Computed values

AgLaSe2 (P2_1/c) | r²SCAN with the gap of HSE06, with independent particles | largest principal refractive index at 1310 nm: 2.96
AgMg2InSe4 (Cm) | r²SCAN with the gap of HSE06, with independent particles | largest principal refractive index at 1310 nm: 2.46
chalcopyrite InCuS2 | r²SCAN with the gap of HSE06, with independent particles | largest principal refractive index at 1310 nm: 2.87